{"compound": "Sr2Al2GeO7", "space_group": "P2_1, monoclinic", "system": "at 300 K", "method": "r²SCAN", "median mean free path of heat-carrying phonons [nm]": 61, "median phonon group velocity (heat-carrying modes) [km s⁻¹]": 3.2, "median phonon scattering time for heat-carrying modes [ps]": 18}